Simulation summary

Calculations on an I atom (bonded to Hf, and to 2 Hf of the surface) of intact adsorbed HfI4 on clean monoclinic HfO<sub>2</sub>(-111) surface (areal coverage of 0.76 per square nanometer) with HSE06 ΔSCF on r2SCAN+rVV10 geometries (remark: not checked against measurements) yield a ΔBE(I 3d5/2) vs. I bonded to Hf in HfI<sub>4</sub>(g) of -1.64 eV.